Simulation summary

Task: estimate the rigid-ion Morse (force field) result for rhombohedral Mg2Zn3O5 (space group R3m) (+0.8% biaxial strain in the (0001) plane).
Answer: energy difference ΔE with respect to the unstrained lattice 1.118 meV per atom and direction-averaged in-plane stress σ_ip (positive for tension) 1.876 GPa

Task: estimate the PBEsol result for cubic OsGe (space group P2_13) (+0.8% biaxial strain in the (111) plane).
Answer: energy difference ΔE with respect to the unstrained lattice 2.427 meV per atom and direction-averaged in-plane stress σ_ip (positive for tension) 3.305 GPa

Q: What does PBEsol give for hexagonal AgAl (space group P-6m2) (+1.6% uniaxial strain along [0001]) (remark: doubtful)?
A: The energy difference ΔE with respect to the unstrained lattice is 1.935 meV per atom.

Task: estimate the rigid-ion Morse (force field) result for monoclinic Ge2SnSiO8 (space group Pm) (-0.5% biaxial strain in the (001) plane).
Answer: energy difference ΔE with respect to the unstrained lattice 0.716 meV per atom and direction-averaged in-plane stress σ_ip (positive for tension) -2.325 GPa

Q: What does PET-MAD-S 1.6 (machine-learned potential) give for orthorhombic Hf3Co2Si3 (space group Cmcm) (+2% biaxial strain in the (001) plane)?
A: The energy difference ΔE with respect to the unstrained lattice is 11.68 meV per atom and the direction-averaged in-plane stress σ_ip (positive for tension) is 6.097 GPa.

Task: estimate the PBEsol result for Chevrel phase Mo6CaS8 (-0.8% uniaxial strain along [0001]).
Answer: energy difference ΔE with respect to the unstrained lattice 0.726 meV per atom and uniaxial stress σ (positive in tension) -1.552 GPa

Q: What does LDA give for trigonal Al2SeS (space group P3m1) (+1.6% biaxial strain in the (0001) plane, other dimensions held)?
A: The energy difference ΔE with respect to the unstrained lattice is 4.122 meV per atom and the direction-averaged in-plane stress σ_ip (positive for tension) is 2.035 GPa.

Task: estimate the PET-OMat-S (machine-learned potential) result for InGaN2 (space group Pmn21) (+1% biaxial strain in the (001) plane).
Answer: energy difference ΔE with respect to the unstrained lattice 2.556 meV per atom and direction-averaged in-plane stress σ_ip (positive for tension) 2.917 GPa

Q: What does PET-OMat-S (machine-learned potential) give for tetragonal K2HgO2 (space group I4/mmm) (+1% uniaxial strain along [110], other dimensions held)?
A: The energy difference ΔE with respect to the unstrained lattice is 0.285 meV per atom and the uniaxial stress σ (positive in tension) is 0.385 GPa.

Q: What does MACE-MPA-0 (machine-learned potential) give for hexagonal Co2AgPd (space group P-6m2) (+1.6% uniaxial strain along [1-100], other dimensions held)?
A: The energy difference ΔE with respect to the unstrained lattice is 2.735 meV per atom and the uniaxial stress σ (positive in tension) is 3.800 GPa.

Q: What does LDA give for hexagonal FeTe (space group P6_3/mmc) (+1% uniaxial strain along [0001], other dimensions held) (remark: doubtful)?
A: The energy difference ΔE with respect to the unstrained lattice is 1.291 meV per atom and the uniaxial stress σ (positive in tension) is 1.662 GPa.

Q: What does MACE-MPA-0 (machine-learned potential) give for Sc12MnCoTe4 (space group P-62m) (+1.5% biaxial strain in the (0001) plane)?
A: The energy difference ΔE with respect to the unstrained lattice is 3.064 meV per atom and the direction-averaged in-plane stress σ_ip (positive for tension) is 1.472 GPa.

Q: What does r2SCAN give for orthorhombic PbZrO3 (space group Amm2) (-1.6% biaxial strain in the (001) plane) (remark: doubtful)?
A: The energy difference ΔE with respect to the unstrained lattice is 6.816 meV per atom.

Q: What does MACE-MPA-0 (machine-learned potential) give for monoclinic Ta2O5 (space group Cm) (+3% shear strain between [010] and [001])?
A: The energy difference ΔE with respect to the unstrained lattice is 1.823 meV per atom and the shear stress τ is 1.483 GPa.

Q: What does LDA give for trigonal TiO2 (space group P3_121) (-1.5% uniaxial strain along [0001]) (remark: doubtful: it includes the strain energy of another functional's geometry)?
A: The energy difference ΔE with respect to the unstrained lattice is -0.752 meV per atom.

Q: What does PET-MAD-S 1.6 (machine-learned potential) give for orthorhombic Sc3RuC4 (space group Immm) (-2% biaxial strain in the (001) plane)?
A: The energy difference ΔE with respect to the unstrained lattice is 10.36 meV per atom and the direction-averaged in-plane stress σ_ip (positive for tension) is -7.513 GPa.

Q: What does optB88-vdW give for rhombohedral Ge2BiSb3Te8 (space group R3m) (+1.5% biaxial strain in the (0001) plane, other dimensions held)?
A: The energy difference ΔE with respect to the unstrained lattice is 4.108 meV per atom and the direction-averaged in-plane stress σ_ip (positive for tension) is 1.276 GPa.

Q: What does vdW-DF2 give for SnGeTe2 (space group P4/mmm) (+1% biaxial strain in the (001) plane)?
A: The energy difference ΔE with respect to the unstrained lattice is 2.219 meV per atom and the direction-averaged in-plane stress σ_ip (positive for tension) is 0.937 GPa.

Task: estimate the SevenNet-l3i5 (machine-learned potential) result for rhombohedral FeVO3 (space group R3c) (+1.5% biaxial strain in the (0001) plane).
Answer: energy difference ΔE with respect to the unstrained lattice 3.265 meV per atom and direction-averaged in-plane stress σ_ip (positive for tension) 3.373 GPa

Task: estimate the PBE result for a sheet of SbP (+1.5% biaxial strain in its plane).
Answer: energy difference ΔE with respect to the unstrained lattice 3.158 meV per atom and average in-plane stress (tensile positive) 0.718 N/m

Task: estimate the PET-OMat-S (machine-learned potential) result for tetragonal K2PdF4 (space group I4/mmm) (-1% biaxial strain in the (001) plane).
Answer: energy difference ΔE with respect to the unstrained lattice 0.938 meV per atom and direction-averaged in-plane stress σ_ip (positive for tension) -0.859 GPa

Task: estimate the MACE-MPA-0 (machine-learned potential) result for tetragonal MnCoNi6 (space group P4/mmm) (+1.5% biaxial strain in the (001) plane).
Answer: energy difference ΔE with respect to the unstrained lattice 4.087 meV per atom and direction-averaged in-plane stress σ_ip (positive for tension) 3.720 GPa

Task: estimate the GFN1-xTB (tight binding) result for Ga2AlPAs2 (space group P3m1) (+2.4% uniaxial strain along [0001], other dimensions held).
Answer: energy difference ΔE with respect to the unstrained lattice 4.350 meV per atom and uniaxial stress σ (positive in tension) 2.575 GPa

Task: estimate the SevenNet-l3i5+D3(BJ) (machine-learned potential) result for WMoS2Se2 (space group P3m1) (+1.2% shear strain between [11-20] and [0001]).
Answer: energy difference ΔE with respect to the unstrained lattice 0.075 meV per atom and shear stress τ 0.108 GPa

Task: estimate the rigid-ion Morse (force field) result for ScAlO3 (space group R32) (-1% uniaxial strain along [0001]).
Answer: energy difference ΔE with respect to the unstrained lattice 0.919 meV per atom and uniaxial stress σ (positive in tension) -2.910 GPa

Task: estimate the PET-OMat-S (machine-learned potential) result for Fe2Pt2PdNi (space group Cm) (+2.4% uniaxial strain along [100]).
Answer: energy difference ΔE with respect to the unstrained lattice 5.248 meV per atom and uniaxial stress σ (positive in tension) 5.249 GPa

Task: estimate the PBEsol result for Mg3CTe (space group Pm-3m) (+1.6% biaxial strain in the (001) plane).
Answer: energy difference ΔE with respect to the unstrained lattice 3.966 meV per atom and direction-averaged in-plane stress σ_ip (positive for tension) 2.194 GPa

Task: estimate the GFN1-xTB (tight binding) result for tetragonal InGa3Al2P6 (space group P-4m2) (-3% biaxial strain in the (110) plane).
Answer: energy difference ΔE with respect to the unstrained lattice 14.04 meV per atom and direction-averaged in-plane stress σ_ip (positive for tension) -3.462 GPa

Q: What does MACE-MPA-0 (machine-learned potential) give for HfZr2NbN4 (space group R3m) (+0.75% uniaxial strain along [0001])?
A: The energy difference ΔE with respect to the unstrained lattice is 0.505 meV per atom and the uniaxial stress σ (positive in tension) is 1.836 GPa.

Q: What does LDA give for rhombohedral SnSi4C5 (space group R3m) (+2% biaxial strain in the (10-10) plane, other dimensions held)?
A: The energy difference ΔE with respect to the unstrained lattice is 14.22 meV per atom and the direction-averaged in-plane stress σ_ip (positive for tension) is 9.815 GPa.

Task: estimate the CHGNet 0.3.0 (machine-learned potential) result for NiCu3 (space group R-3m) (-1% biaxial strain in the (0001) plane).
Answer: energy difference ΔE with respect to the unstrained lattice 1.952 meV per atom and direction-averaged in-plane stress σ_ip (positive for tension) -2.711 GPa

Task: estimate the GFN1-xTB (tight binding) result for rhombohedral Co4GeSi3 (space group R3) (-3.6% biaxial strain in the (10-10) plane).
Answer: energy difference ΔE with respect to the unstrained lattice 29.33 meV per atom and direction-averaged in-plane stress σ_ip (positive for tension) -11.90 GPa